{"compound": "Al8Mo3", "space_group": "#12", "system": "interstitial C adjacent to an Al vacancy defect, Al vacancy on Wyckoff 4i, NN Al at 2.65 Å, β = 101°", "method": "DFT (r2SCAN)", "remark": "not checked against measurements", "ΔE_f relative to the most stable C site (Al-rich limit set by E_f = 0 for a native defect) [eV]": 2.29, "ΔE_f relative to the most stable C site (Mo-rich limit set by E_f = 0 for a native defect) [eV]": 1.25, "relative formation energy of C (most stable site = 0) at chemical potentials midway between the two limits [eV]": 1.77}